Calculated properties

With PBEsol on HSE06 geometries, we obtain for a Si self-interstitial in 3C-silicon carbide (3C polytype, charge +3, spin 1/2, about C3v symmetry, nucleus: C with 4 Si at 1.82 to 1.90 Å, 3.65 Å from the atom with the most spin, mean of 3 alike) (remark: the cell is far too small for this state) a carbon-13 contact hyperfine coupling of 28.8 MHz, an axial component b of the carbon-13 hyperfine tensor (A∥ = a + 2b) of 0.06 MHz and a ∫(ρ↑ − ρ↓) dV over the atom's Voronoi cell of 0.005 electrons.